At the LDA level, VMoP2 (P3m1) shows a calculated E_gap of 0.0 eV.

According to HSE12s, MgHgZn2TeSe3 (Cm) has a calculated E_gap of 1.8 eV.

According to M06-SX, rhombohedral Pb3HgSe2Te2 (R-3m) has a calculated E_gap of 0.9 eV.

Experimentally, unstrained ZnTiO3 (R-3) has a band gap of 3.06 eV. At the HSE06 level, ilmenite-type ZnTiO3 (+3% biaxial strain in the (0001) plane, other dimensions held) shows a calculated E_gap of 4.7 eV.

According to HSE06, BaMgAg2V2O8 (P-3) has a calculated E_gap of 4.4 eV.

According to WC, delta-VPO5 (+1% uniaxial strain along [001]) has a calculated E_gap of 1.9 eV.

At the vdW-DF-cx level, rhombohedral CdTlN3O6 (R3) shows a calculated E_gap of 2.1 eV.

At the RS-DDH level, monoclinic MgCd3Hf4N8 (C2) shows a calculated E_gap of 2.8 eV.

In experiments on Sn2S3 (Pnma), the band gap is 1.1 eV. At the rVV10 level, Sn2S3 (R-3m) (remark: doubtful: the gap is so narrow that the bands may be crossed or inverted) shows a calculated E_gap of 0.0 eV.

Measurements on CaSe (NaCl structure, Fm-3m) find a band gap of 3.85 eV (2 K, indirect, X-Gamma). At the LDA level, cubic CaSe (Pm-3m) shows a calculated E_gap of 0.5 eV.

At the HSE12s level, orthorhombic Sr3LiPd3 (Cmcm) (+5.4% shear strain between [010] and [100]) shows a calculated E_gap of 0.0 eV.

At the HSE06 level, monoclinic La3Cu2Cd4 (C2/m) (on the lattice of La3Cu2Zn4) shows a calculated E_gap of 0.0 eV.

According to PBEsol, CaMgPH (P63mc) has a calculated E_gap of 1.1 eV.

According to PBEsol, BaCu2P2 (I4/mmm) (+3.6% biaxial strain in the (100) plane) has a calculated E_gap of 0.0 eV.

At the HSE06+D3(BJ) level, orthorhombic C2N2S2 (P212121) (on the lattice of C2N2Se2) shows a calculated E_gap of 3.8 eV.

At the r2SCAN+SOC level, Rh3Cu2 (R-3m) shows a calculated E_gap of 0.0 eV.